pristine molybdenum (110) substrate, C atom (bonded to 3 H and N; 2.8 Å above the adsorbate-free surface's top heavy atom; one of 4 alike) of intact adsorbed Sn(NMe2)4, adsorbed at a surface density of 0.89 × 10¹⁴ per cm² / PBEsol ΔSCF on r²SCAN+rVV10 geometries (remark: not checked against measurements; at best metastable, as a reacted form is lower) / C 1s BE shift vs. C bonded to 3 H and N in Sn(NMe2)4(g) (WF of adsorbate-free surface added): -0.98 eV
Y-doped ferroelectric orthorhombic ZrO<sub>2</sub> (Pca2_1, 12.5% of cation sites) with charge-compensating vacancies on 3.12% of the O sites and the dopants successively filling adjacent cation planes perpendicular to the a axis, Zr<sub>28</sub>Y<sub>4</sub>O<sub>62</sub> supercell, zero stress / PBEsol (remark: not checked against measurements; the polar phase is strongly distorted) / computed band-gap energy (counting any defect levels): 3.74 eV
Si(111), with one H on each top Si atom, etch step (*Si)GeH2F + H(g) → *Si• + GeH3F(g) (H• breaking the last Ge-Si back bond, from the Ge side), 1.15 nm² cell / r²SCAN+rVV10 (remark: not checked against measurements) / pre-reaction adsorption energy (negative = favorable): -0.04 eV / net energy change from isolated reactants to isolated products: -0.80 eV / ΔE (separated reactants → adsorbed products): -1.04 eV / desorption energy of the gas-phase product: 0.25 eV
a-InGaZnO<sub>4</sub> model prepared by cooling at 3 K/ps, O atom (bonded to 1 In, 1 Ga and 2 Zn at 1.86 to 2.23 Å), pristine, quenched model 2 / r2SCAN (remark: such values missed their lab check; a learned potential made the glass) / C_Q(¹⁷O): 3.20 MHz / EFG asymmetry parameter η: 0.74
additional H atom in a-WSi<sub>2</sub>, mean over sampled cells, zero-point vibrations neglected / PBEsol on rescaled r²SCAN geometries (remark: not checked against measurements; a cell of the glass isn't fully settled; a learned potential made the glass) / E<sub>sol</sub> (most stable site, per atom, vs. H<sub>2</sub> gas): -0.14 eV
freestanding 1T-ZrS<sub>2</sub> monolayer with one Al adatom / r²SCAN+rVV10 (remark: depends on the cell's size; not checked against measurements) / binding energy of the free neutral atom to the sheet (positive if bound): 2.71 eV
gas-phase dissociation SiMe3(O2CH)⁻ → SiMe2(O2CH) + CH3⁻ / ωB97M-V//ωB97X-D3(BJ) (remark: not checked against measurements; the ion is at best metastable) / dissociation energy (T = 0 K): 3.01 eV
polar orthorhombic (Pca21) HfO<sub>2</sub> with Ba on 6.25% of the cation sites and compensating vacancies on 3.12% of the O sites, zero pressure, single Hf<sub>30</sub>Ba<sub>2</sub>O<sub>62</sub> SQS realization, uniform (no nucleation or domain walls) switching via Pbcm with through-plane O displacement past the cations / r2SCAN (remark: the same calculation in r2SCAN+rVV10 missed its lab check; real films switch at far lower fields) / intrinsic switching field from the maximum slope of the energy path, forward: 18.1 MV/cm / intrinsic switching field from the maximum slope of the energy path, backward: 18.2 MV/cm
gallium zinc oxide (amorphous, 1 Ga per 2 Zn), Ga atom (neighbours O at 1.82, 1.87 and 1.88 Å; nearest metal Zn at 2.85 Å; 1.79 Å from the defect) with the most spin in its sphere at an O vacancy (charge +1; the missing O was bonded to 1 Ga and 2 Zn; nearest metals Zn at 1.4 Å, Ga at 1.8 Å, Zn at 3.0 Å, Zn at 3.3 Å and Ga at 3.4 Å) / HSE06 on r²SCAN geometries (remark: not checked against measurements; a learned potential made the glass; this method's Ga and In couplings were 30 to 70% too small in two measured radicals; the isotropic part lacks core polarization; this form is never the stable one in HSE06) / ⁶⁹Ga Fermi-contact hyperfine constant: 1995 MHz / principal value of A(⁶⁹Ga) with the smallest magnitude: 1919 MHz / intermediate-magnitude ⁶⁹Ga A-tensor principal component: 1920 MHz / principal ⁶⁹Ga HFCC (largest in magnitude): 2147 MHz
the gas-phase dissociation PF2Br⁻ → PF2⁻ + Br / ωB97M-V//ωB97X-D3(BJ) (remark: not checked against measurements) / dissociation energy (T = 0 K): 3.06 eV
t-ZrO<sub>2</sub> (001) slab in vacuum (P42/nmc, 2 cation layers), H<sub>2</sub>O adsorbed on both surfaces at 2 per 26 Å² each, indexed to lattice parameters 3.6, 3.6 and 5.2 Å / LDA on r²SCAN+rVV10 geometries (remark: the same calculation in r2SCAN+rVV10 missed its lab check; the film left that phase as it relaxed, and what it became depends on the search) / ΔE per adsorbed H<sub>2</sub>O with respect to the clean film (negative when adsorption is favored): -1.756 eV
pristine (111) facet of Cu, ordered monolayer of the thiol C10H5F17S (R-SH → RS* + ½ H2, R = 1H,1H,2H,2H-perfluorodecyl), 2.6 molecules per square nanometre, with 1 in the computational cell / rev-vdW-DF2 (remark: not checked against measurements) / WF of the uncoated surface: 5.08 eV
hydroxylated bixbyite In2O3(111), with 3.4 bridging OH per nm², band of the rock of CH3 bonded to Si (mixed with the antisymmetric Si-C stretch of CH3 bonded to Si; the 2nd highest in wavenumber of 3 such; 2 modes per cell) at the reacting site after the step O-H* + SiMe3(NMe2) → O-SiMe3* + HNMe2, 1.8 nm² cell / rev-vdW-DF2 (remark: such values missed their lab check in r2SCAN+rVV10; the product may have lower forms) / harmonic band position averaged over modes with intensities as weights: 732 cm-1
the gas-phase reaction ZnMe(NHEt) → ZnMe(NH2) + C2H4 / PBE0-D3(BJ) / absolute value of the TS imaginary frequency: 1157 cm-1 / d(C-H) of the breaking bond in the transition state: 1.698 Å / d(N-C) of the breaking bond in the transition state: 1.556 Å / forming N-H bond length in the transition state: 1.156 Å
strontium-doped HfO<sub>2</sub>, monoclinic P21/c polymorph, 6.25% cation-site substitution, 3.12% of O sites vacant as compensation, 0 GPa, Hf<sub>30</sub>Sr<sub>2</sub>O<sub>62</sub> quasirandom supercell, single configuration / HSE06 (remark: not checked against measurements) / pseudocubic lattice parameter, shortest axis: 5.162 Å / intermediate pseudocubic lattice parameter: 5.183 Å / longest cell edge in the pseudocubic setting: 5.345 Å
C11b MoSi<sub>2</sub> with Mg substituted on Si sites at the (112)[1-10] symmetric tilt grain boundary, 1 solute atom per 0.82 nm² / RPBE (remark: not checked against measurements; the solute relaxes over 1 Å off that site) / impurity segregation energy at the most favourable site with respect to a substitutional lattice site in bulk MoSi<sub>2</sub> (negative = exothermic): -0.54 eV
aqueous hydrolysis of [B(OH)F<sub>2</sub>-F]⁻ at its B–F bond with the help of HF, extra explicit H2O: 3, etchant: 1 mol/L, mechanism: dissociative / ωB97M-V/SMD//B3LYP-D4 (remark: this method missed its lab check) / electronic energy of the pre-reaction complex with respect to the separated reactants: -35.0 kJ/mol / electronic energy of the first transition state relative to the separated reactants (B-F breaks and H transfer): 23.3 kJ/mol / electronic energy of the intermediate relative to the separated reactants (with the bond broken and nothing in its place): 24.9 kJ/mol / electronic energy ΔE of the product complex referenced to the free reactants: -8.5 kJ/mol
Au1 Ga1 Zr1 (P-6m2, no. 187), structure optimized with r2SCAN / r²SCAN+SOC + Boltzmann transport with a constant mean free path (remark: the same calculation in r2SCAN missed its lab check; the mean Hall coefficient's sign depends on the scattering that is assumed) / ordinary Hall effect (OHE) coefficient in a weak a-axis magnetic field at 295 K (negative for electrons): -19.8 ×10⁻¹⁰ m³/C / R<sub>H</sub> (ordinary, B → 0, B ∥ c, T = 295 K, negative if electron-like): 23.4 ×10⁻¹⁰ m³/C / orientationally averaged weak-field ordinary Hall coefficient at 295 K: -5.41 ×10⁻¹⁰ m³/C
first transition state in the aqueous oxidation of the Si-Ge bond of SiH2(OH)-GeH3 (a cluster model of SiGe) by H2O2, 3 further explicit waters, etchant at 1 mol/L, multistep oxidation; at this point: Si-O forms and 2 H transfers / B3LYP-D4/C-PCM / length of the Si–Ge bond to the leaving group: 2.419 Å / imaginary frequency (absolute value): 548 cm-1 / Si-O distance (forming bond): 1.918 Å / angle θ between the incipient bond and the bond to the leaving group (LG): 92 °
α-quartz silicon(IV) oxide (P3<sub>2</sub>21, no. 154), Au<sub>Si</sub>, charge -2, spin 1/2, about C1 symmetry, nucleus: O with 1 Si at 1.57 Å and 1 Au at 1.97 Å, 1.97 Å from the atom with the most spin, the lower in isotropic coupling's size of 2 such / r²SCAN on HSE06 geometries / ¹⁷O quadrupole coupling constant: -4.75 MHz / ∫(ρ↑ − ρ↓) dV over the atom's Voronoi cell: 0.064 electrons
PtPb (P63/mmc), r2SCAN structure / PBEsol / ballistic-limit conductance per cross-sectional area, current crossing the (0001) plane: 0.618 ×10¹⁵ S/m² / ballistic-limit conductance per cross-sectional area, current crossing the (10-10) plane: 0.816 ×10¹⁵ S/m² / ballistic-limit conductance per cross-sectional area, current crossing the (11-20) plane: 0.812 ×10¹⁵ S/m² / ballistic-limit conductance per cross-sectional area, current crossing the (10-11) plane: 0.750 ×10¹⁵ S/m²
OH-terminated amorphous HfO<sub>2</sub> (6.7 OH nm⁻²), reaction O-H* + Ru(EtCp)(NC4H4) → O-Ru(EtCp)* + pyrrole (Ru(EtCp)(NC4H4) = (ethylcyclopentadienyl)(pyrrolyl)ruthenium), surface cell area 1.19 nm², p = 10 Pa / transition-state theory on HSE06-D3(BJ)//r²SCAN+rVV10 (remark: r2SCAN+rVV10 missed its lab check on sticking probabilities; one patch of a glass that a learned potential made) / Arrhenius parameter E<sub>a</sub> for the rate constant from the adsorbed state at 250 °C: 1.90 eV / decadic logarithm of the rate coefficient in s⁻¹ for reaction out of the adsorbed state at 250 °C: -5.9 / log10 of the rate constant of the reverse reaction in s⁻¹ at 250 °C: 12.6 / log10 of the reaction probability at 250 °C: -5.7
CH<sub>3</sub>NCCH<sub>2</sub> adsorbed on CsCl-type RuSi(110) with Ru/Si termination / rev-vdW-DF2 / shortest C–Ru bond length between adsorbate and surface: 2.28 Å / shortest C–Si bond length between adsorbate and surface: 1.88 Å / shortest N–Si bond length between adsorbate and surface: 1.83 Å / shortest N–Ru bond length between adsorbate and surface: 2.26 Å / r<sub>max</sub>(C–H), adsorbate-internal bonds: 1.10 Å / C–C bond length in the adsorbate: 1.40 Å
Ru(cyclo[C(CHCH3)CHCHCHCHCH])(chd) adsorbed on Ru(10-11), chd: 1,3-cyclohexadiene / rev-vdW-DF2 / q<sub>ads</sub> (Bader): -0.83 e / adsorbate-induced work function change, one adsorbate per 1.59 nm²: -1.18 eV / highest harmonic vibrational frequency of the adsorbate: 3088 cm-1
F_O in a-Ga<sub>2</sub>O<sub>3</sub>, on a threefold-coordinated O site with Ga neighbors at 1.82, 1.87 and 2.16 Å in the pristine host / HSE06 (remark: a learned potential made the glass; not checked against measurements; one site in one model) / ΔE<sub>rxn</sub> of O vacancy filling (½F<sub>2</sub> reference, charge 0 → +1, E<sub>F</sub> = E<sub>C</sub>, negative when favored): -3.70 eV / ΔE<sub>rxn</sub> of O vacancy filling (½F<sub>2</sub> reference, charge +2 → +1, E<sub>F</sub> = E<sub>C</sub>, negative when favored): -5.03 eV
wurtzite Al0.75Sc0.25N with La on 2.08% of the cation sites, stress-free, one quasi-random Al35Sc12LaN48 cell, single domain / HSE06 (remark: not checked against measurements) / elastic stiffness C<sub>11</sub>: 319 GPa / elastic stiffness C<sub>12</sub>: 144 GPa / elastic stiffness C<sub>13</sub>: 127 GPa / elastic stiffness C<sub>33</sub>: 248 GPa / elastic stiffness C<sub>44</sub>: 100 GPa
wurtzite-structure ZnO with 25% of its cation sites occupied by Be, (0001) epitaxial film, 0% biaxial strain, alloy modeled by one Zn<sub>36</sub>Be<sub>12</sub>O<sub>48</sub> SQS / r²SCAN+rVV10 / ECN(Zn): 4.0 / average bond distance of Zn to its bonded neighbors: 1.958 Å / ECN(Be): 3.9 / average bond distance of Be to its bonded neighbors: 1.686 Å / ECN(O): 3.4 / average bond distance of O to its bonded neighbors: 1.843 Å
an extra Mo atom in organosilicate glass (SiCOH) with one methyl group to each Si, charge 0, mean over cells' lowest sites / r2SCAN (remark: not checked against measurements; the glass is a bond-switching model) / formation energy with μ_Mo = E(bulk Mo): 4.63 eV / formation energy with μ_Mo set to the energy of an isolated Mo atom: -0.98 eV
clean, fully strained Si<sub>0.75</sub>Ge<sub>0.25</sub>(001)-2×1, lattice-matched in plane to Si (strain −1.0%), reaction B (adatom) + Si (top layer) → B (top layer) + Si (adatom) (an adatom's exchange into the top layer), 2.36 nm² supercell / HSE06-D3(BJ)//r²SCAN+rVV10 (remark: not checked against measurements; one random arrangement of the alloy) / reaction energy ΔE: -0.32 eV / ΔE to the best-site product found: -0.60 eV
SiH<sub>3</sub>⁻ formation from Ir(SiH<sub>3</sub>)(CO)<sub>3</sub> by gas-phase DEA with loss of neutral Ir(CO)<sub>3</sub> / PBE0-D3(BJ)//ωB97X-D3(BJ) (remark: not checked against measurements) / thermodynamic energy threshold E<sub>thr</sub> at 0 K: 1.76 eV
Al23 V4 (P6<sub>3</sub>/mmc, no. 194) / rev-vdW-DF2 / formation energy per atom: -0.17 eV atom⁻¹
α-gallium mononitride, Al<sub>Ga</sub>–v<sub>Ga</sub> complex, charge 0, spin 3/2, about Cs symmetry, nucleus: Ga with 4 N at 1.92 to 1.96 Å, 1.92 Å from the atom with the most spin, mean of 2 alike, the lower in isotropic coupling's size of 2 such / HSE06 / ⁶⁹Ga quadrupolar coupling constant C<sub>Q</sub>: 8.22 MHz / EFG asymmetry parameter η: 0.71 / ∫(ρ↑ − ρ↓) dV over the atom's Voronoi cell: -0.005 electrons / site-projected net spin of s character (PAW sphere): -0.005 electrons / spin-up minus spin-down p occupation in the atom's PAW sphere: -0.009 electrons / integrated d spin density inside the atomic PAW sphere: 0.008 electrons